DFT results

- pristine Mo(110), reaction MoOCl4 → MoOCl3* + Cl* at a full inhibitor layer of bis(dimethylamino)dimethylsilane (bound by SiMe2(NMe2)2 → SiC6H17N2* + ½ H2; 2.0 per nm²), 1.54 nm² cell, gas at 10 Pa: transition-state theory on optB88-vdW//r²SCAN+rVV10 (remark: not checked against measurements; a product has no bond to the surface, and might desorb; an upper limit; the adsorbed precursor is ionized, so this holds only at about one per cell; the inhibitors move aside, over an unknown barrier; with estimated vibrations) log10 of the net rate per site in s⁻¹, ignoring competing reactions (250 °C) 4.2, log10 of the net rate per site in s⁻¹, ignoring competing reactions (400 °C) 4.1, log10 of the net rate per site in s⁻¹, ignoring competing reactions (550 °C) 4.0
- pristine Ru(0001), reaction HfCp(NMe2)3 → C11H22HfN3* + H* (by C-H scission; HfCp(NMe2)3 = (cyclopentadienyl)tris(dimethylamido)hafnium) at a full inhibitor layer of butylphosphonic acid (bound by BuPO3H2 → PC4H10O3* + ½ H2; 5.7 per nm²), 1.57 nm² cell, gas at 10 Pa: transition-state theory on r²SCAN+rVV10 (remark: not checked against measurements; a surface atom is drawn up, over an unknown barrier; from a constrained structure, not a true saddle; the final products' energy is unknown; the reference layer relaxed to a lower form; with estimated vibrations) log10 of the net rate per site in s⁻¹, ignoring competing reactions (150 °C) -100.1, log10 of the net rate per site in s⁻¹, ignoring competing reactions (250 °C) -82.3, log10 of the net rate per site in s⁻¹, ignoring competing reactions (350 °C) -70.2
- bare TiN(100), reaction [C2H3O2]* + Ru(EtCp)(dmpd) → dmpd* + [C2H3O2]Ru(EtCp)* (Ru(EtCp)(dmpd) = (2,4-dimethylpentadienyl)(ethylcyclopentadienyl)ruthenium) at a full inhibitor layer of acetic acid (bound by AcOH → C2H3O2* + ½ H2; 5.6 per nm²), less one molecule per cell,, 1.78 nm² cell, gas at 10 Pa: transition-state theory on optB88-vdW//r²SCAN+rVV10 (remark: not checked against measurements; from a constrained structure, not a true saddle; the final products' energy is unknown; with estimated vibrations) log10 of the net rate per site in s⁻¹, ignoring competing reactions (150 °C) -39.6, log10 of the net rate per site in s⁻¹, ignoring competing reactions (250 °C) -31.3, log10 of the net rate per site in s⁻¹, ignoring competing reactions (350 °C) -26.5
- amorphous SiO2 surface with an OH density of 4.1 nm⁻², reaction O-H* + BuCN → O-(BuCN·H)* (BuCN = pentanenitrile), 1.45 nm² cell, gas at 10 Pa: transition-state theory on optB88-vdW//r²SCAN+rVV10 (remark: r2SCAN+rVV10 missed its lab check on sticking probabilities; a lower path may exist; one patch of a glass that a learned potential made; the product can fall back, so it assumes a further step that takes 1 s; the slab has a lower form) log10 of the net rate per site in s⁻¹, ignoring competing reactions (150 °C) -12.8, log10 of the net rate per site in s⁻¹, ignoring competing reactions (250 °C) -11.4, log10 of the net rate per site in s⁻¹, ignoring competing reactions (350 °C) -11.8, log10 of the net rate per site in s⁻¹, ignoring competing reactions (450 °C) -12.2
- amorphous MoO3 with 4.1 OH per nm² (a model of molybdenum's native oxide), reaction O-H* + Si(nPr)(OMe)3 → O-Si(nPr)(OMe)2* + MeOH (Si(nPr)(OMe)3 = trimethoxy(propyl)silane), 1.46 nm² cell, gas at 10 Pa: transition-state theory on r²SCAN+rVV10 (remark: this method missed its lab check on sticking probabilities; a lower path may exist; one patch of a glass that a learned potential made) log10 of the net rate per site in s⁻¹, ignoring competing reactions (150 °C) -3.2, log10 of the net rate per site in s⁻¹, ignoring competing reactions (250 °C) -3.3, log10 of the net rate per site in s⁻¹, ignoring competing reactions (350 °C) -3.4, log10 of the net rate per site in s⁻¹, ignoring competing reactions (450 °C) -3.4
- amorphous HfO2 surface with an OH density of 6.7 nm⁻², reaction O-H* + Hf(NEtMe)4 → O-Hf(NEtMe)3* + HNEtMe (Hf(NEtMe)4 = tetrakis(ethylmethylamido)hafnium) at a full inhibitor layer of butylphosphonic acid (bound by BuPO3H2 + OH* → PC4H10O3* + H2O; 3.3 per nm²), less one molecule per cell,, 1.19 nm² cell, gas at 10 Pa: transition-state theory on rev-vdW-DF2//r²SCAN+rVV10 (remark: not checked against measurements; one patch of a glass that a learned potential made; with estimated vibrations) log10 of the net rate per site in s⁻¹, ignoring competing reactions (150 °C) -1.2, log10 of the net rate per site in s⁻¹, ignoring competing reactions (250 °C) -2.4, log10 of the net rate per site in s⁻¹, ignoring competing reactions (350 °C) -3.2
- amorphous WO3 with 4.1 OH per nm² (a model of tungsten's native oxide), reaction [C4H10O3P]* + Ru(tmm)(CO)3 → [C4H10O3P]Ru(tmm)(CO)2* + CO (Ru(tmm)(CO)3 = tricarbonyl(trimethylenemethane)ruthenium) at a full inhibitor layer of butylphosphonic acid (bound by BuPO3H2 + OH* → PC4H10O3* + H2O; 1.4 per nm²), 1.46 nm² cell, gas at 10 Pa: transition-state theory on HSE06-D3(BJ)//r²SCAN+rVV10 (remark: not checked against measurements; a structure isn't fully relaxed; from a constrained structure, not a true saddle; its electronic state is in doubt; may be too low, as electrons probably enter the slab's coarsely sampled conduction band; one patch of a glass that a learned potential made; with estimated vibrations) log10 of the net rate per site in s⁻¹, ignoring competing reactions (150 °C) -21.7, log10 of the net rate per site in s⁻¹, ignoring competing reactions (250 °C) -17.8, log10 of the net rate per site in s⁻¹, ignoring competing reactions (350 °C) -15.1
- amorphous Ta2O5 surface with an OH density of 4.7 nm⁻², reaction O-[C3H9Si]* + HfCl4 → O-HfCl3* + [C3H9Si]Cl at a full inhibitor layer of (dimethylamino)trimethylsilane (bound by SiMe3(NMe2) + H* → SiC3H9* + C2H7N; 3.9 per nm²), less one molecule per cell,, 1.27 nm² cell, gas at 10 Pa: transition-state theory on r²SCAN+rVV10 (remark: not checked against measurements; one patch of a glass that a learned potential made; the slab has a lower form; with estimated vibrations) log10 of the net rate per site in s⁻¹, ignoring competing reactions (150 °C) -14.8, log10 of the net rate per site in s⁻¹, ignoring competing reactions (250 °C) -12.1, log10 of the net rate per site in s⁻¹, ignoring competing reactions (350 °C) -10.2
- pristine W(110), reaction MoOCl4 → MoOCl3* + Cl* at a full inhibitor layer of (dimethylamino)trimethylsilane (bound by SiMe3(NMe2) → SiC5H14N* + ½ H2; 2.0 per nm²), less one molecule per cell,, 1.48 nm² cell, gas at 10 Pa: transition-state theory on rev-vdW-DF2//r²SCAN+rVV10 (remark: not checked against measurements; its electronic state is in doubt; with estimated vibrations) log10 of the net rate per site in s⁻¹, ignoring competing reactions (250 °C) 4.2, log10 of the net rate per site in s⁻¹, ignoring competing reactions (400 °C) 4.1, log10 of the net rate per site in s⁻¹, ignoring competing reactions (550 °C) 4.1
- amorphous Al2O3 with 7.2 OH per nm², reaction [C2H5S]* + MoO2Cl2 → Cl* + [C2H5S]MoO2Cl at a full inhibitor layer of ethanethiol (bound by EtSH + OH* → C2H5S* + H2O; 4.5 per nm²), less one molecule per cell,, 1.11 nm² cell, gas at 10 Pa: transition-state theory on ωB97M-V//r²SCAN+rVV10 (remark: not checked against measurements; one patch of a glass that a learned potential made; the slab has a lower form; with estimated vibrations) log10 of the net rate per site in s⁻¹, ignoring competing reactions (250 °C) 2.3, log10 of the net rate per site in s⁻¹, ignoring competing reactions (400 °C) 1.4, log10 of the net rate per site in s⁻¹, ignoring competing reactions (550 °C) 0.8
- pristine Pt(111), reaction RuCp2 → Ru(C5H5)* + C5H5* (RuCp2 = bis(cyclopentadienyl)ruthenium), 1.07 nm² cell, gas at 10 Pa: transition-state theory on optB88-vdW//r²SCAN+rVV10 (remark: r2SCAN+rVV10 missed its lab check on sticking probabilities; a higher saddle may lie on the way; crowded by its periodic images; its electronic state is in doubt; the adsorbed molecule has a nearly broken bond) log10 of the net rate per site in s⁻¹, ignoring competing reactions (150 °C) 4.2, log10 of the net rate per site in s⁻¹, ignoring competing reactions (250 °C) 3.9, log10 of the net rate per site in s⁻¹, ignoring competing reactions (350 °C) 3.4, log10 of the net rate per site in s⁻¹, ignoring competing reactions (450 °C) 1.7
- amorphous Si2N2O with 1.7 NH2, 3.4 OH and 3.4 NH per nm², reaction N-H* + Hf(NEtMe)4 → N-Hf(NEtMe)3* + HNEtMe (Hf(NEtMe)4 = tetrakis(ethylmethylamido)hafnium), 1.18 nm² cell, gas at 10 Pa: transition-state theory on HSE06-D3(BJ)//r²SCAN+rVV10 (remark: r2SCAN+rVV10 missed its lab check on sticking probabilities; crowded by its periodic images; its edge-sharing tetrahedra may be unusually reactive; one patch of a glass that a learned potential made; the slab has a lower form; with estimated vibrations) log10 of the net rate per site in s⁻¹, ignoring competing reactions (150 °C) 1.2, log10 of the net rate per site in s⁻¹, ignoring competing reactions (250 °C) -0.9, log10 of the net rate per site in s⁻¹, ignoring competing reactions (350 °C) -2.3, log10 of the net rate per site in s⁻¹, ignoring competing reactions (450 °C) -3.3